| Compound | Space group | Functional | Shear modulus [GPa] | Young's modulus [GPa] |
|---|---|---|---|---|
| osmium tetraboride | No. 137 | DFT (r2SCAN) | 248 | 599 |
| Cs3MnO3 | P21/c | r²SCAN+U | 14 | 36 |